Calculated properties

| Compound | Space group | System | Method | Remark | Result |
|---|---|---|---|---|---|
| Ta at the Σ3 (111)[11̄0] STGB in bcc W | - | dopant on W site, 5.75 dopant atoms/nm² | PBEsol + spin-orbit coupling + Landauer transport | the same calculation in r2SCAN missed its lab check on pure metals' clean boundaries; the functionals differ widely on the added resistance; may not be converged | solute-induced increase in specific grain boundary resistance 0.19 fΩ m²; areal resistance 1.63 fΩ m²; average reflection probability R 56.4 %; specific Landauer conductance (per unit area) 0.3458 ×10¹⁵ S/m² |
| low quartz (silicon(IV) oxide) | - | C(Si)–Zr(Si) complex, charge +1, spin 1/2, about C1 symmetry, nucleus: Si with 4 O at 1.60 to 1.68 Å, 1.68 Å from the atom with the most spin | DFT-HSE06 | - | ∫(ρ↑ − ρ↓) dV over the atom's Voronoi cell -0.007 electrons; Ns↑ − Ns↓ in the atom's PAW sphere -0.004 electrons; p contribution to the site's PAW-sphere spin magnetisation -0.010 electrons; d-projected spin magnetization within the atom's PAW sphere 0.001 electrons |
| amorphous gallium zinc oxide with an atomic Ga:Zn ratio of 5:1 | - | Ga atom (bonded to 5 O; 3.45 Å from the defect) at an O vacancy with one H 2.1 Å away (charge -1; as H on metal; the missing O was bonded to 3 Ga; the metals nearest to the vacant site are Ga at 1.5 Å, Ga at 1.7 Å, Ga at 2.5 Å, Ga at 3.5 Å and Zn at 3.5 Å) | LAK on r2SCAN geometries | such values missed their lab check; a learned potential made the glass; metals trap two of the electrons | ⁷¹Ga C_Q 10.9 MHz |
| amorphous indium gallium oxide with an atomic In:Ga ratio of 1:5 | - | O atom (bonded to 3 Ga; 3.14 Å from the defect) at an O vacancy with one H 4.1 Å away (charge +1; as H on metal; the missing O was bonded to 3 Ga; the metals nearest to the vacant site are Ga at 2.2 Å, Ga at 2.6 Å, Ga at 2.9 Å, Ga at 3.1 Å and Ga at 3.1 Å) | LAK on r2SCAN geometries | such values missed their lab check; a learned potential made the glass | ¹⁷O NMR quadrupolar coupling parameter C_Q 4.69 MHz |
| amorphous indium gallium oxide with an atomic In:Ga ratio of 2:1 | - | In atom (neighbours O at 2.10, 2.11, 2.17, 2.43, 2.44 and 2.55 Å; H at 1.96 Å; nearest metal Ga at 3.20 Å; 1.96 Å from the defect) at interstitial H (charge -1; as H on metal; nearest metals In at 2.0 Å, In at 2.0 Å, Ga at 3.0 Å, Ga at 3.2 Å and In at 3.5 Å) | r2SCAN ΔSCF | not checked against measurements; a learned potential made the glass; usually not the lowest form at this charge; includes a lasting rearrangement of the glass; without the cell's charged background, about 0.2 eV higher per unit of positive charge | In 3d BE shift vs. mean In BE of the defect-free film -0.17 eV |
| TiN | Fm-3m | Os migration by the vacancy mechanism, on N's site, paired with a vacancy of N | PBEsol on r2SCAN geometries | not checked against measurements; activation energies built on it missed their lab check | 3D migration barrier 2.46 eV; highest saddle-point energy for solute jumps, relative to the most stable solute–vacancy pair 0.55 eV |
| amorphous In-Zn oxide (In:Zn = 1:1) | - | O atom (bonded to 3 In and 1 Zn at 2.09 to 2.19 Å), defect-free, quenched sample 6 | r2SCAN with semicore states | such values missed their lab check; a learned potential made the glass | ¹⁷O NMR quadrupolar coupling parameter C_Q 1.30 MHz |
| initially clean Mo(110) with 3.6 F atoms added per nm² | - | recoil ejection of MoF from the surface, MoF kicked as a unit along the outward surface normal, shared ligands included, bound by 10 Mo-Mo and 2 F-Mo bonds, Mo 1.43 Å below the topmost atom, 0.84 nm² supercell, T = 0 K, one 9.093 eV recoil trajectory | r2SCAN molecular dynamics | - | surface-normal KE of MoF at 147.11 fs 0.94 eV; surface-normal KE of MoF at 194.71 fs 0.49 eV; surface-normal KE of MoF at 260.09 fs 0.27 eV |
| gas-phase reaction [Sr(OEt)2]2 → 2 Sr(OEt)2 | - | - | a collision-limit estimate on ωB97M-V//PBE0-D3(BJ) | not checked against measurements | upper bound on log10(k∞/s⁻¹) at 200 °C -7.1; upper bound on log10(k∞/s⁻¹) at 300 °C -2.3; upper bound on log10(k∞/s⁻¹) at 400 °C 1.0 |
| clean (010) surface of β-Ga₂O₃ | - | N atom (in C2H6N; bonded to 2 C, and to 2 Ga of the surface) of reacted SiMe2(NMe2)2 (split into C4H12NSi (on Ga and O) and C2H6N (on Ga)), coverage 0.73 × 10¹⁴ cm⁻² | r2SCAN ΔSCF on r2SCAN+rVV10 geometries | its lab check passed, but had no case like this; the surface is metastable, as it has a lower form; other products may be lower | N 1s binding energy (referenced to the vacuum level of the adsorbate-free surface, calibrated to one measured line) 404.98 eV |
| Ge(100)-2×1 with both atoms of every dimer capped by a single H | - | reaction Ge-H* + Si2Cl6 → Ge-Cl* + SiH(SiCl3)Cl2 (ligand's swap with surface hydrogen; SiCl3 = trichlorosilyl), lateral cell area of 1.28 nm² | r2SCAN+rVV10 | - | d(Ge–Cl) at the TS (bond formed) 2.77 Å; d(Si–H) at the TS (bond formed) 1.54 Å; TS bond length of the Ge–H bond that is cleaved 1.84 Å; TS bond length of the Si–Cl bond that is cleaved 2.46 Å; lower bound on the imaginary frequency of the transition state 116 cm⁻¹ |
| gas-phase reaction CrCp2 + H2O → CrCp(OH) + CpH | - | - | transition-state theory on CCSD(T)//PBE0-D3(BJ) | not checked against measurements; a ground state's spin is unsure; the program warned about an electronic state; the products need a change of spin; the barrier from the reactants' complex may be much higher | log10(k_obs/s⁻¹) under pseudo-first-order conditions, 100 Pa co-reactant, 200 °C -14.0; log10(k_obs/s⁻¹) under pseudo-first-order conditions, 100 Pa co-reactant, 300 °C -11.1; log10(k_obs/s⁻¹) under pseudo-first-order conditions, 100 Pa co-reactant, 400 °C -9.0 |